hexagonal OSc3Zn (space group P63/m), neutral C at an interstitial site (C_i), supercell of 30 atoms by OFR2 => density of states within about 0.4 eV of the Fermi level 0.724 states/eV per atom
orthorhombic Ni4PtSc (space group Cmmm) by DFT-r2SCAN (remark: doubtful: a missing or small moment may come from starting with too little spin, or none) => density of states within about 0.4 eV of the Fermi level 1.050 states/eV per atom
orthorhombic Hf3Se (space group Cmcm), Zr substituting for Hf (Zr_Hf) (15-fold site), 1 of 18 replaced by DFT-r2SCAN => density of states within about 0.4 eV of the Fermi level 0.595 states/eV per atom
tetragonal Ni6Sb (space group P4/mmm) by r²SCAN+rVV10 => density of states within about 0.4 eV of the Fermi level 0.980 states/eV per atom, spin polarisation near the Fermi level -57.84 %, largest spin moment on one atom 0.886 μB
Nb3WSeTe7 (space group Cm) by rVV10 => density of states within about 0.4 eV of the Fermi level 0.657 states/eV per atom
tetragonal O4Te3U4 (space group I4/mmm) by DFT-HSE06 (remark: doubtful) => density of states within about 0.4 eV of the Fermi level 0.055 states/eV per atom, spin polarisation near the Fermi level 99.05 %
Sc10As3Se3 (space group P-62m), neutral As-on-Sc antisite (5-fold site), 32-atom cell by r²SCAN+SOC => density of states within about 0.4 eV of the Fermi level 0.709 states/eV per atom
FeNiTe, ultrathin sheet by DFT-r2SCAN => density of states within about 0.4 eV of the Fermi level 0.612 states/eV per atom, spin polarisation near the Fermi level -14.30 %, largest spin moment on one atom 2.963 μB
tetragonal MoPd12Sn3 (space group P4/mmm), Sb substituting for Sn (Sb_Sn) (site 1 of 2), 1 of 6 replaced by MS0 => density of states within about 0.4 eV of the Fermi level 0.468 states/eV per atom, spin polarisation near the Fermi level 21.29 %, net spin moment of the cell 2.739 μB, largest spin moment on one atom 1.128 μB
orthorhombic AsPd14Zn (space group Amm2), Rh substituting for Pd (Rh_Pd) (site 1 of 7), 1 of 28 replaced by DFT-PBEsol => density of states within about 0.4 eV of the Fermi level 1.203 states/eV per atom
monoclinic BiGeSc2Te2Y2 (space group P2/m) by BEEF-vdW => density of states within about 0.4 eV of the Fermi level 0.393 states/eV per atom, energy of mixing from Sc4GeBiTe2 and Y4GeBiTe2 in the P2/m structure 34.46 meV/atom
tetragonal GeNi7P2Sb2 (space group I4/mmm), In substituting for Ge (In_Ge), 1 of 4 replaced by r²SCAN+SOC => density of states within about 0.4 eV of the Fermi level 0.401 states/eV per atom
CoAl3 (space group P63/mmc), neutral Al-on-Co antisite, 32-atom cell by optB88-vdW => density of states within about 0.4 eV of the Fermi level 0.336 states/eV per atom
TiWPt2Si4 (space group P4/mmm), neutral Pt vacancy (next to 2 Pt, 8 Si and 4 W), 32-atom cell by HSE12s => density of states within about 0.4 eV of the Fermi level 0.413 states/eV per atom
Sn4Ge6SiC (space group Cm) by r²SCAN+rVV10 => density of states within about 0.4 eV of the Fermi level 0.105 states/eV per atom
211 MAX phase AlCTa2, Mo substituting for Ta (Mo_Ta), 1 of 16 replaced by rev-vdW-DF2 => density of states within about 0.4 eV of the Fermi level 0.336 states/eV per atom